{"compound": "amorphous In-Ga-Zn oxide (In:Ga:Zn = 1:3:6)", "system": "Zn atom (neighbours O at 1.90, 1.92, 1.99 and 2.08 Å; nearest metal Zn at 2.83 Å), defect-free, quenched sample 5", "method": "LAK ΔSCF on r²SCAN geometries", "remark": "not checked against measurements; a learned potential made the glass", "core-level Zn 2p binding-energy shift (relative to its element's mean in the defect-free film) [eV]": -0.03}
{"compound": "zinc-blende ZnSe", "space_group": "F-43m", "system": "vacancy of Se next to a vacancy of Zn, charge -2, atom: Zn with 3 Se at 2.55 to 2.61 Å and 2 Zn at 2.89 Å, 1.8 Å from the defect", "method": "HSE06 ΔSCF on r²SCAN geometries", "remark": "such values missed their lab check, which had only other elements", "core-level Zn 2p binding-energy shift (relative to the perfect crystal) [eV]": -0.52}
{"compound": "amorphous Ga-Zn oxide (Ga:Zn = 1:2)", "system": "Zn atom (neighbours O at 1.92, 2.01 and 2.02 Å; H at 1.60 Å; nearest metal Zn at 2.80 Å; 1.6 Å from the defect) at interstitial H (charge -1; as H on metal; nearest metals Zn at 1.6 Å, Zn at 1.7 Å, Ga at 2.7 Å, Zn at 3.0 Å and Ga at 3.5 Å)", "method": "r²SCAN ΔSCF", "remark": "not checked against measurements; a learned potential made the glass; usually not the lowest form at this charge; includes a lasting rearrangement of the glass; without the cell's charged background, about 0.2 eV higher per unit of positive charge", "core-level Zn 2p binding-energy shift (relative to its element's mean in the defect-free film) [eV]": 0.20}
{"compound": "a-InGaZnO (In:Ga:Zn = 5:1:6)", "system": "Zn atom (with a share of the trapped electrons; neighbours O at 2.05, 2.13 and 2.17 Å; nearest metal Zn at 2.60 Å; 1.56 Å from the defect) at an O vacancy (charge 0; the missing O was bonded to 4 Zn; nearest metals Zn at 1.5 Å, Zn at 1.6 Å, Zn at 1.7 Å, Zn at 2.9 Å and Zn at 3.2 Å)", "method": "r²SCAN ΔSCF", "remark": "not checked against measurements; a learned potential made the glass", "core-level Zn 2p binding-energy shift (relative to its element's mean in the defect-free film) [eV]": 0.25}
{"compound": "a-InGaZnO (In:Ga:Zn = 1:2:1)", "system": "nearest metal to an H on metal at an O vacancy holding one H (charge +1)", "method": "r²SCAN ΔSCF", "remark": "not checked against measurements; a learned potential made the glass; without the cell's charged background, about 0.2 eV higher per unit of positive charge; some sites include a lasting rearrangement of the glass", "core-level Zn 2p binding-energy shift (relative to its element's mean in the defect-free film, lowest of 4 sites where that is Zn) [eV]": -0.27, "core-level Zn 2p binding-energy shift (relative to its element's mean in the defect-free film, highest of 4 sites where that is Zn) [eV]": 0.56}
{"compound": "a-Al2O3/a-InGaZn4O7 stack", "system": "Zn atom (bonded to 3 O at 1.93 to 2.10 Å and 1 N at 2.04 Å; bonded to the added N; 5.4 Å into the amorphous InGaZn4O7 from the interface) at N on O's site with added H (charge 0; 6.8 Å into the amorphous InGaZn4O7 from the interface) in a stack", "method": "HSE06 ΔSCF", "remark": "atoms' shifts narrowly missed their lab check; one small model of the interface; includes a wider rearrangement of the stack", "core-level Zn 2p binding-energy shift (relative to the same atom without the defect) [eV]": 0.33}
{"compound": "a-GaZnO (Ga:Zn = 1:1)", "system": "Zn atom (neighbours O at 1.90, 1.97 and 2.05 Å; H at 1.65 Å; nearest metal Zn at 2.99 Å; 1.65 Å from the defect) at interstitial H (charge -1; as H on metal; nearest metals Zn at 1.6 Å, Zn at 1.8 Å, Ga at 2.8 Å, Zn at 2.9 Å and Zn at 2.9 Å)", "method": "HSE06 ΔSCF on r²SCAN geometries", "remark": "not checked against measurements; a learned potential made the glass; usually not the lowest form at this charge; without the cell's charged background, about 0.2 eV higher per unit of positive charge", "core-level Zn 2p binding-energy shift (relative to its element's mean in the defect-free film) [eV]": -0.50}
{"compound": "a-InZnO (In:Zn = 1:2)", "system": "Zn atom (neighbours O at 1.94, 1.98, 2.03 and 2.05 Å; nearest metal Zn at 2.97 Å), defect-free, melt-quenched sample 5", "method": "r²SCAN ΔSCF", "remark": "not checked against measurements; a learned potential made the glass", "core-level Zn 2p binding-energy shift (relative to its element's mean in the defect-free film) [eV]": 0.18}
{"compound": "amorphous Ga-Zn oxide (Ga:Zn = 1:5)", "system": "Zn atom (neighbours O at 1.90, 1.96, 1.96 and 2.01 Å; nearest metal Zn at 2.59 Å; 3.76 Å from the defect) at an O vacancy (charge +2; the missing O was bonded to 1 Ga and 2 Zn; nearest metals Ga at 2.4 Å, Zn at 2.7 Å, Zn at 2.7 Å, Zn at 2.7 Å and Zn at 2.8 Å)", "method": "LAK ΔSCF on r²SCAN geometries", "remark": "not checked against measurements; a learned potential made the glass; without the cell's charged background, about 0.2 eV higher per unit of positive charge", "core-level Zn 2p binding-energy shift (relative to its element's mean in the defect-free film) [eV]": 0.30}
{"compound": "a-InGaZnO (In:Ga:Zn = 1:1:4)", "system": "Zn atom (with a share of the trapped electrons; neighbours O at 2.03, 2.06 and 2.06 Å; nearest metal Zn at 2.45 Å; 2.31 Å from the defect) at interstitial H (charge -1; as a hydroxyl; nearest metals Zn at 2.3 Å, Zn at 2.5 Å, Zn at 2.5 Å, Zn at 2.6 Å and Zn at 2.9 Å)", "method": "r²SCAN ΔSCF", "remark": "not checked against measurements; a learned potential made the glass; metals trap two of the electrons, and in HSE06 such forms are almost never as stable as charge +1; includes a lasting rearrangement of the glass; without the cell's charged background, about 0.2 eV higher per unit of positive charge", "core-level Zn 2p binding-energy shift (relative to its element's mean in the defect-free film) [eV]": 0.28}
{"compound": "amorphous In-Zn oxide (In:Zn = 1:5)", "system": "Zn atom (with a share of the trapped electrons; neighbours O at 2.00, 2.04 and 2.07 Å; nearest metal Zn at 2.82 Å; 1.68 Å from the defect) at an O vacancy (charge 0; the missing O was bonded to 4 Zn; nearest metals Zn at 1.7 Å, Zn at 1.8 Å, Zn at 1.9 Å, Zn at 2.1 Å and Zn at 3.2 Å)", "method": "r²SCAN ΔSCF", "remark": "not checked against measurements; a learned potential made the glass; it may ionize in a larger cell", "core-level Zn 2p binding-energy shift (relative to its element's mean in the defect-free film) [eV]": 0.15}
{"compound": "a-InZnO (In:Zn = 1:3)", "system": "Zn atom (neighbours O at 1.84, 1.86 and 1.95 Å; nearest metal Zn at 2.91 Å; 2.44 Å from the defect) at interstitial H (charge +1; as a hydroxyl; nearest metals Zn at 2.3 Å, Zn at 2.4 Å, In at 2.6 Å, In at 2.8 Å and In at 2.9 Å)", "method": "r²SCAN ΔSCF", "remark": "not checked against measurements; a learned potential made the glass; without the cell's charged background, about 0.2 eV higher per unit of positive charge", "core-level Zn 2p binding-energy shift (relative to its element's mean in the defect-free film) [eV]": 0.76}